First-principles data

Q: What does DFT (r2SCAN) give for hafnium mononitride (space group Fm$\bar{3}$m) (under uniaxial tension along [110], all other stress components relaxed)?
A: The true stress at 15% elongation is 39.8 GPa and the true stress at 17.5% elongation is 42.6 GPa.

Task: estimate the RPBE result for cadmium(II) selenide (space group F$\bar{4}$3m) (under uniaxial tension along [100], all other stress components relaxed).
Answer: true stress at 1% elongation 0.25 GPa, true stress at 2.5% elongation 0.65 GPa, true stress at 5% elongation 1.39 GPa, true stress at 7.5% elongation 2.20 GPa, true stress at 10% elongation 3.07 GPa and true stress at 12.5% elongation 4.01 GPa

Q: What does DFT-PBEsol give for indium(III) arsenide (space group F$\bar{4}$3m) (stretched along [100] with all other stress components relaxed to a constant 8 GPa hydrostatic pressure, stress and strain in excess of their hydrostatic values)?
A: The true stress at 1% elongation is 0.45 GPa, the true stress at 2.5% elongation is 1.18 GPa, the true stress at 5% elongation is 2.53 GPa, the true stress at 7.5% elongation is 4.10 GPa, the true stress at 10% elongation is 5.80 GPa and the true stress at 12.5% elongation is 7.63 GPa.

Task: estimate the DFT (r2SCAN) result for zinc telluride (space group F$\bar{4}$3m) (under uniaxial tension along [100], all other stress components relaxed) (remark: past the first instability in r2SCAN).
Answer: true stress at 45% elongation 16.8 GPa and true stress at 47.5% elongation 16.2 GPa

Q: What does DFT-PBEsol give for beryllium selenide (space group F$\bar{4}$3m) (under uniaxial tension along [100], all other stress components relaxed)?
A: The true stress at 1% elongation is 1.01 GPa, the true stress at 2.5% elongation is 2.56 GPa, the true stress at 5% elongation is 5.23 GPa, the true stress at 7.5% elongation is 7.96 GPa, the true stress at 10% elongation is 10.7 GPa and the true stress at 12.5% elongation is 13.4 GPa.

Task: estimate the DFT (r2SCAN) result for an ordered alloy with Ru on 1 of 16 Mo sites in molybdenum (space group Im$\bar{3}$m) (Mo$_{15}$Ru cell in Pm-3m, no net charge, uniaxial-stress tension in [100], other stress components zero).
Answer: true stress at 12.5% elongation 27.9 GPa, true stress at 13.8% elongation 27.4 GPa and true stress at 15% elongation 26.0 GPa

Q: What does RPBE give for an ordered alloy with Pb on 1 of 16 Ru sites in ruthenium metal (space group P6$_{3}$/mmc) (P$\bar{6}$m2 Ru$_{15}$Pb cell, zero net charge, [0001] tensile loading, transverse and shear stresses relaxed)?
A: The true stress at 1% elongation is 3.89 GPa, the true stress at 2.5% elongation is 9.25 GPa, the true stress at 5% elongation is 16.9 GPa, the true stress at 7.5% elongation is 22.5 GPa, the true stress at 8.8% elongation is 24.3 GPa and the true stress at 10% elongation is 25.1 GPa.

Task: estimate the DFT (r2SCAN) result for AuSn (space group P63/mmc) (NiAs-type structure, in tension along [0001], other stresses relaxed).
Answer: true stress at 10% elongation 3.70 GPa

Q: What does DFT-PBEsol give for palladium monosilicide (space group Pnma) (MnP-type, b < a < c, uniaxial tension along [100], all other stress components relaxed) (remark: past the first instability in r2SCAN)?
A: The true stress at 23.1% elongation is 14.3 GPa, the true stress at 23.8% elongation is 13.8 GPa and the true stress at 25% elongation is 11.1 GPa.

Task: estimate the DFT-PBEsol result for an ordered alloy with Rh on 1 of 16 W sites in wolfram (space group Im$\bar{3}$m) (W$_{15}$Rh cell in Pm-3m, no net charge, uniaxial-stress tension in [100], other stress components zero).
Answer: true stress at 13.8% elongation 23.0 GPa and true stress at 15% elongation 22.0 GPa

Q: What does RPBE give for niobium mononitride (space group Fm$\bar{3}$m) (stretched along [100] with all other stress components relaxed to a constant 4 GPa hydrostatic pressure, stress and strain in excess of their hydrostatic values) (remark: in r2SCAN the structure is unstable, or nearly so, even before it's strained)?
A: The true stress at 1% elongation is 5.80 GPa, the true stress at 2.5% elongation is 12.7 GPa, the true stress at 5% elongation is 20.8 GPa, the true stress at 7.5% elongation is 25.1 GPa, the true stress at 10% elongation is 27.6 GPa and the true stress at 12.5% elongation is 28.2 GPa.

Task: estimate the DFT (r2SCAN) result for yttrium(III) oxide (space group Ia$\bar{3}$) (C-type structure, uniaxial tensile stress along [100]) (remark: past the first instability in r2SCAN).
Answer: true stress at 24.4% elongation 35.2 GPa and true stress at 25% elongation 34.9 GPa

Q: What does RPBE give for TiAl (space group P4/mmm) (L10 structure, in uniaxial strain normal to (100), lateral lattice held) (remark: past the first instability in r2SCAN)?
A: The true stress at 21% elongation is 20.7 GPa, the true stress at 24% elongation is 21.2 GPa, the true stress at 27% elongation is 21.3 GPa, the true stress at 30% elongation is 21.2 GPa and the true stress at 33% elongation is 20.8 GPa.

Q: What does DFT (r2SCAN) give for ruthenium monosilicide (space group Pm$\bar{3}$m) (stretched along [111] with all other stress components relaxed to a constant 4 GPa hydrostatic pressure, stress and strain in excess of their hydrostatic values) (remark: past the first instability in r2SCAN)?
A: The true stress at 25% elongation is 23.4 GPa, the true stress at 27.5% elongation is 23.2 GPa, the true stress at 30% elongation is 23.0 GPa and the true stress at 32.5% elongation is 22.7 GPa.

Task: estimate the DFT (r2SCAN) result for elemental silicon (space group P6$_{3}$/mmc) (hexagonal-diamond structure, in tension along [0001], other stresses relaxed).
Answer: true stress at 15% elongation 21.1 GPa, true stress at 17.5% elongation 21.4 GPa, true stress at 20% elongation 21.2 GPa and true stress at 22.5% elongation 20.2 GPa

Task: estimate the DFT (r2SCAN) result for NiSi (space group Pnma) (MnP-type structure, axes b < a < c, in uniaxial strain normal to (001), lateral lattice held) (remark: the structure may change to another form before the highest stress; not well converged with the k-mesh, so an early peak may not be real; past the first instability in r2SCAN).
Answer: true stress at 20.2% elongation 22.1 GPa, true stress at 21% elongation 22.4 GPa, true stress at 21.8% elongation 22.2 GPa, true stress at 22.5% elongation 22.8 GPa, true stress at 24% elongation 23.8 GPa and true stress at 27% elongation 26.8 GPa

Q: What does DFT-PBEsol give for vanadium disilicide (space group P6$_{2}$22) (C40 structure, uniaxial tension along [2$\bar{1}$$\bar{1}$0], all other stress components relaxed)?
A: The true stress at 15% elongation is 30.4 GPa, the true stress at 17.5% elongation is 31.5 GPa, the true stress at 20% elongation is 31.5 GPa, the true stress at 22.5% elongation is 30.9 GPa and the true stress at 25% elongation is 29.8 GPa.

Q: What does DFT-PBEsol give for boron monoarsenide (space group F$\bar{4}$3m) (under uniaxial tension along [221], all other stress components relaxed)?
A: The true stress at 1% elongation is 3.13 GPa, the true stress at 2.5% elongation is 7.53 GPa, the true stress at 5% elongation is 14.0 GPa, the true stress at 7.5% elongation is 19.5 GPa, the true stress at 10% elongation is 24.0 GPa and the true stress at 12.5% elongation is 27.3 GPa.